Calculated properties

[transition-state theory on rev-vdW-DF2//r2SCAN+rVV10] α-cristobalite SiO2(101) with 4.9 single silanols per nm², reaction O-AlMe2* + OH → O-AlMe(OH)* + Me (ligand's substitution by a radical; following O-H* + AlMe3 → O-AlMe2* + CH4; the grafted Al is bonded to one O and one OH of the surface), 1.63 nm² cell (remark: not checked against measurements; an electron probably moves on adsorption; the surface has already gained unpaired spins): log10 of the rate constant of crossing the barrier in s⁻¹ (from the adsorbed state, 100 °C) = 11.7, log10 of the rate constant of crossing the barrier in s⁻¹ (from the adsorbed state, 200 °C) = 12.1
[transition-state theory on HSE06-D3(BJ)//r2SCAN+rVV10 with a ωB97M-V cluster correction] H-terminated Si(111) with one H per top-layer Si atom, etch step (*Si)SiF3 → *SiF + SiF2(g) (SiF2 leaving; once the site has reacted with 2 HF), cell area 1.15 nm² (remark: r2SCAN+rVV10 missed its lab check on barriers): log10 of the rate constant of crossing the barrier in s⁻¹ (25 °C) = -25.8, log10 of the rate constant of crossing the barrier in s⁻¹ (250 °C) = -8.9, log10 of the rate constant of crossing the barrier in s⁻¹ (600 °C) = 0.2
[transition-state theory on rev-vdW-DF2//r2SCAN+rVV10] clean Si(001)-2×1, reaction GeH4(g) → GeH3* + H* (dissociative adsorption; GeH3 goes to the C atom and H to the Si atom) at the two atoms of one dimer (bare Si and bare C), 2.36 nm² cell (remark: r2SCAN+rVV10 missed its lab check on barriers): log10 of the rate constant of crossing the barrier in s⁻¹ (from the adsorbed state, 800 °C) = 9.6, log10 of the rate constant of crossing the barrier in s⁻¹ (from the adsorbed state, 1000 °C) = 9.9
[transition-state theory on rev-vdW-DF2//r2SCAN+rVV10] Pt(111) + 3.7 Cl nm⁻² (terrace), etch step *PtCl3 + *Cl → PtCl4(g) (the Pt is an adatom, and takes Cl from the terrace), cell area 1.07 nm² (remark: not checked against measurements; a higher saddle may lie on the way; its electronic state is in doubt; the products lie above the transition state): log10 of the rate constant of crossing the barrier in s⁻¹ (25 °C) = 5.5, log10 of the rate constant of crossing the barrier in s⁻¹ (250 °C) = 8.6, log10 of the rate constant of crossing the barrier in s⁻¹ (600 °C) = 10.2
[transition-state theory on HSE06-D3(BJ)//r2SCAN+rVV10 with a CCSD(T) cluster correction] Ge(111) surface with each topmost Ge atom bonded to one H atom, etch step (*Ge)3GeH + HF(g) + NH3(g) → (*Ge)3GeF + H2(g) + NH3(g) (HF replacing H, with NH3 as the proton's relay), in-plane cell area of 1.25 nm² (remark: r2SCAN+rVV10 missed its lab check on barriers): log10 of the rate constant of crossing the barrier in s⁻¹ (from the adsorbed state, 25 °C) = -14.8, log10 of the rate constant of crossing the barrier in s⁻¹ (from the adsorbed state, 250 °C) = -3.5, log10 of the rate constant of crossing the barrier in s⁻¹ (from the adsorbed state, 600 °C) = 2.5
[transition-state theory on ωB97M-V//r2SCAN+rVV10] hydroxylated monoclinic ZrO2(-111), with 4.5 bridging OH per nm², reaction O-H* + SiH(NMe2)3 → O-SiH(NMe2)2* + HNMe2 (first ligand exchange), 1.33 nm² cell (remark: r2SCAN+rVV10 missed its lab check on barriers; a more strongly bound state lies off this path): log10 of the rate constant of crossing the barrier in s⁻¹ (from the adsorbed state, 100 °C) = 4.8, log10 of the rate constant of crossing the barrier in s⁻¹ (from the adsorbed state, 200 °C) = 6.5, log10 of the rate constant of crossing the barrier in s⁻¹ (from the adsorbed state, 300 °C) = 7.5, log10 of the rate constant of crossing the barrier in s⁻¹ (from the adsorbed state, 400 °C) = 8.2
[transition-state theory on RPBE//r2SCAN+rVV10] otherwise Cl-covered Si(001)-2×1, reaction H* + H* → H2(g) (recombinative desorption) at the two atoms of one dimer (Si-H and Ge-H), 2.36 nm² cell (remark: r2SCAN+rVV10 missed its lab check on barriers; a higher saddle may lie on the way; other bonds change too; the surface rearranged as it relaxed): log10 of the rate constant of crossing the barrier in s⁻¹ (400 °C) = -1.4, log10 of the rate constant of crossing the barrier in s⁻¹ (600 °C) = 2.0, log10 of the rate constant of crossing the barrier in s⁻¹ (800 °C) = 4.2, log10 of the rate constant of crossing the barrier in s⁻¹ (1000 °C) = 5.7
[transition-state theory on r2SCAN+rVV10] bare monoclinic HfO2(-111), reaction AlMe3 → AlMe2* + Me* (dissociative adsorption), simulation cell of area 1.31 nm² (remark: this method missed its lab check on barriers): log10 of the rate constant of crossing the barrier in s⁻¹ (from the adsorbed state, 100 °C) = 5.9, log10 of the rate constant of crossing the barrier in s⁻¹ (from the adsorbed state, 200 °C) = 7.4, log10 of the rate constant of crossing the barrier in s⁻¹ (from the adsorbed state, 300 °C) = 8.4, log10 of the rate constant of crossing the barrier in s⁻¹ (from the adsorbed state, 400 °C) = 9.1
[transition-state theory on rev-vdW-DF2//r2SCAN+rVV10] clean Ru(0001), reaction Ti(NMe2)4 → Ti(NMe2)3* + NMe2* (dissociative adsorption), surface supercell of 1.01 nm² (remark: r2SCAN+rVV10 missed its lab check on barriers): log10 of the rate constant of crossing the barrier in s⁻¹ (from the adsorbed state, 100 °C) = 3.1, log10 of the rate constant of crossing the barrier in s⁻¹ (from the adsorbed state, 200 °C) = 5.2, log10 of the rate constant of crossing the barrier in s⁻¹ (from the adsorbed state, 300 °C) = 6.7, log10 of the rate constant of crossing the barrier in s⁻¹ (from the adsorbed state, 400 °C) = 7.6
[transition-state theory on r2SCAN+rVV10] amorphous Si3N4 with 4.3 NH2 and 4.3 NH per nm², reaction N-H* + HfCl4 → N-HfCl3* + HCl (first ligand exchange), surface supercell of 1.16 nm² (remark: this method missed its lab check on barriers; a lower path may exist; its edge-sharing tetrahedra may be unusually reactive; one patch of a glass that a learned potential made; the products lie above the transition state): log10 of the rate constant of crossing the barrier in s⁻¹ (from the adsorbed state, 100 °C) = -1.2, log10 of the rate constant of crossing the barrier in s⁻¹ (from the adsorbed state, 200 °C) = 1.9, log10 of the rate constant of crossing the barrier in s⁻¹ (from the adsorbed state, 300 °C) = 4.0, log10 of the rate constant of crossing the barrier in s⁻¹ (from the adsorbed state, 400 °C) = 5.4
[transition-state theory on HSE06-D3(BJ)//r2SCAN+rVV10] hydroxylated α-Al2O3(0001) with 15.3 bridging OH/nm², reaction O-H* + AlMe2(OiPr) → O-AlMe(OiPr)* + CH4 (first ligand exchange), surface supercell of 1.37 nm² (remark: r2SCAN+rVV10 missed its lab check on barriers): log10 of the rate constant of crossing the barrier in s⁻¹ (from the adsorbed state, 100 °C) = 2.5, log10 of the rate constant of crossing the barrier in s⁻¹ (from the adsorbed state, 200 °C) = 4.6, log10 of the rate constant of crossing the barrier in s⁻¹ (from the adsorbed state, 300 °C) = 5.9, log10 of the rate constant of crossing the barrier in s⁻¹ (from the adsorbed state, 400 °C) = 6.9
[transition-state theory on ωB97M-V//r2SCAN+rVV10] clean InP(001)-2×4 with mixed dimers, reaction AsH2C(CH3)3(g) → AsHC(CH3)3* + H* (dissociative adsorption; AsHC(CH3)3 goes to the In atom and H to the P atom) at the two atoms of one dimer (bare In and bare P), 2.77 nm² cell (remark: r2SCAN+rVV10 missed its lab check on barriers): log10 of the rate constant of crossing the barrier in s⁻¹ (from the adsorbed state, 400 °C) = 3.1, log10 of the rate constant of crossing the barrier in s⁻¹ (from the adsorbed state, 550 °C) = 4.8, log10 of the rate constant of crossing the barrier in s⁻¹ (from the adsorbed state, 700 °C) = 6.1